Calculations on BiAsTeSe2 (R3m, rhombohedral) with r2SCAN+rVV10 and r2SCAN yield a strongest infrared line of 70 cm-1, a strongest infrared line's intensity of 3210 km/mol, a total infrared intensity of 3789 km/mol and a highest polar longitudinal frequency of 212 cm-1. Calculations on bismuth scandium sulfide (Bi3ScS6) (R-3, rhombohedral) with r2SCAN+rVV10 and r2SCAN yield a strongest infrared line of 208 cm-1, a strongest infrared line's intensity of 2026 km/mol, a total infrared intensity of 8474 km/mol and a highest polar longitudinal frequency of 347 cm-1. With r2SCAN+rVV10 and r2SCAN, we obtain for Li2SnSe3 (Cc) a strongest infrared line of 357 cm-1, a strongest infrared line's intensity of 167 km/mol, a total infrared intensity of 1474 km/mol and a highest polar longitudinal frequency of 398 cm-1. With DFT (r2SCAN), we obtain for Au3SbS3 (R3c) a strongest infrared line of 315 cm-1, a strongest infrared line's intensity of 357 km/mol, a total infrared intensity of 886 km/mol and a highest polar longitudinal frequency of 356 cm-1. Calculations on rubidium tin oxide (Rb2SnO2) (P2_12_12_1, orthorhombic) with DFT (r2SCAN) yield a strongest infrared line of 492 cm-1, a strongest infrared line's intensity of 629 km/mol, a total infrared intensity of 2122 km/mol and a highest polar longitudinal frequency of 624 cm-1. With DFT (r2SCAN), we obtain for YO(OH) (P21/m) a strongest infrared line of 350 cm-1, a strongest infrared line's intensity of 668 km/mol, a total infrared intensity of 2477 km/mol and a highest polar longitudinal frequency of 3813 cm-1. With DFT (r2SCAN), we obtain for molybdenum oxide (MoO3) (Pna2_1, orthorhombic) a strongest infrared line of 544 cm-1, a strongest infrared line's intensity of 2163 km/mol, a total infrared intensity of 8481 km/mol and a highest polar longitudinal frequency of 1029 cm-1. With DFT (r2SCAN), we obtain for Rh2(SO4)3 (R-3, rhombohedral) a strongest infrared line of 1038 cm-1, a strongest infrared line's intensity of 6774 km/mol, a total infrared intensity of 17686 km/mol and a highest polar longitudinal frequency of 1248 cm-1. With DFT (r2SCAN), we obtain for Y3BO6 (Cmc2_1, orthorhombic) a strongest infrared line of 815 cm-1, a strongest infrared line's intensity of 1214 km/mol, a total infrared intensity of 9097 km/mol and a highest polar longitudinal frequency of 929 cm-1. Calculations on Cu6TaVS8 (P-4m2) with DFT (r2SCAN) yield a strongest infrared line of 415 cm-1, a strongest infrared line's intensity of 327 km/mol, a total infrared intensity of 942 km/mol and a highest polar longitudinal frequency of 459 cm-1. Calculations on Y2Si4CN6 (P2_1/c, monoclinic) with DFT (r2SCAN) yield a strongest infrared line of 777 cm-1, a strongest infrared line's intensity of 2715 km/mol, a total infrared intensity of 17406 km/mol and a highest polar longitudinal frequency of 1035 cm-1. Calculations on SrLaAuSeS2 (Cmcm, orthorhombic) with r2SCAN+rVV10 and r2SCAN yield a strongest infrared line of 174 cm-1, a strongest infrared line's intensity of 501 km/mol, a total infrared intensity of 1881 km/mol and a highest polar longitudinal frequency of 272 cm-1.